Calculated properties

According to RPBE, a LaPd6Sn(201) slab (P4/mmm, tetragonal) (remark: on (201), nearest to La and Pd) has a DFT-RPBE CO2 dissociation barrier relative to the adsorbed molecule of 1.39 eV, an activation barrier Ea for dissociating gaseous CO2 on the surface, calculated with the RPBE functional of 0.66 eV, an E_ads(dissociated CO2, adjacent fragments, RPBE) of 0.21 eV and a CO2 dissociation TS energy (RPBE) of 0.66 eV.